When K3Lu(BO3)2 (Pnnm) is calculated with r²SCAN, the magnetic moment per atom is 0.00 μB/atom.

We ran r²SCAN on SrTl2I4 (#139) and found that its high-frequency dielectric constant is 4.87.

When potassium aluminium sulfate (KAl(SO4)2) (#147) is calculated with r²SCAN, the static εr is 6.1.

When RbCsAsP2 (#69) is calculated with r²SCAN, the electron density-of-states effective mass is 1.876 m_0, the lightest principal electron mass is 0.46 m_0, the effective electron mass mn* in the direction of largest mass is 4.36 m_0, the vertical energy gap from the conduction band edge to the next band up is 0.64 eV, the hole DOS mass is 0.845 m_0 and the lowest hole effective mass in any crystal direction is 0.529 m_0.

When Ti6AuBi (Pm-3) is calculated with r²SCAN, the magnetic moment per atom is 0.00 μB/atom.

We ran HSE06+D3 on InTlI2 (#38) and found that its magnetic moment per atom is 0.00 μB/atom.

We ran r2SCAN+rVV10 on Bi2Ba2K4O (#139) (remark: without LO-TO splitting) and found that its highest Γ-point phonon frequency is 308 cm-1.

We ran r²SCAN on BeHgS2 (#122) and found that its magnetic moment per atom is 0.00 μB/atom.

When Cd7In2Te10 (C2) is calculated with r2SCAN+rVV10, averaged at 300 K, the ⟨mh*⟩ is 0.73 m_0.

When Sn2Hg2SrNa (#187) is calculated with isotropic Eliashberg theory in PBEsol, the Tc (isotropic Migdal–Eliashberg) is 2.5 K.

We ran PET-OMAD, Reuss's bound at 300 K (on a structure that the potential relaxed and DFT didn't) on MnP-type tungsten phosphide and found that its Reuss-averaged bulk modulus BR at 300 K (ML potential) is 205 GPa.

We ran r2SCAN+rVV10 on KCaI3 (R3c) and found that its electron density-of-states effective mass is 1.07 m_0, its lightest principal electron mass is 1.18 m_0, its effective electron mass mn* in the direction of largest mass is 1.39 m_0, its vertical energy gap from the conduction band edge to the next band up is 0.10 eV, its hole DOS mass is 1.47 m_0 and its lowest hole effective mass in any crystal direction is 0.82 m_0.

We ran GGA-PBEsol on U3ThB8 (#191) and found that its mean linear thermal expansion coefficient at 300 K (full QHA, PBEsol) is 5.7 ×10⁻⁶ K⁻¹ and its PBEsol thermal expansion mode cancellation ratio −α_neg/α_pos at 300 K is 0.0 %.

When AlMg2LiNa4F12 (#4) is calculated with r²SCAN, the mean atomic volume is 10.8 Å³ per atom.

We ran r2SCAN+rVV10 on tin dichloride difluoride (SnCl2F2) (#64) and found that its formation energy is -1.96 eV atom⁻¹.

When Na6As2S7 (#146) is calculated with GW (G₀W₀@r2SCAN), the calculated band gap is 3.72 eV.